First-principles data

- aniline adsorbed on fluorinated MgO(111), with 13.1 bridging F per nm², undissociated, 1.09 molecules/nm²: r2SCAN+rVV10 shortest non-bonded adsorbate C to surface Mg distance 3.76 Å